{"formula": "Sc6Ge2As3Te", "sg": "C2/m, No. 12", "xc": "r²SCAN", "reflectance at 450 nm [%]": 43, "reflectance at 550 nm [%]": 39, "reflectance at 633 nm [%]": 40, "reflectance at 650 nm [%]": 40}
{"formula": "FeCo6Zn", "sg": "P-6m2, No. 187", "xc": "r²SCAN", "reflectance at 450 nm [%]": 66, "reflectance at 550 nm [%]": 64, "reflectance at 633 nm [%]": 62, "reflectance at 650 nm [%]": 62}
{"formula": "Sr2BiO4", "sg": "Pbam, No. 55", "xc": "r²SCAN", "reflectance at 450 nm [%]": 18, "reflectance at 550 nm [%]": 17, "reflectance at 633 nm [%]": 14, "reflectance at 650 nm [%]": 13}
{"formula": "Ba2RhAg2", "sg": "C2/m, No. 12", "xc": "r²SCAN", "reflectance at 450 nm [%]": 49, "reflectance at 550 nm [%]": 47, "reflectance at 633 nm [%]": 46, "reflectance at 650 nm [%]": 46}